When an O atom (bonded to 1 In and 2 Ga at 1.87 to 2.29 Å) in amorphous InGaZnO4 of low density (4.75 g/cm³) (defect-free, quenched sample 7) is calculated with r2SCAN with semicore states (remark: such values missed their lab check; a learned potential made the glass), the ¹⁷O quadrupole coupling C_Q (eQV_zz/h) is 5.35 MHz.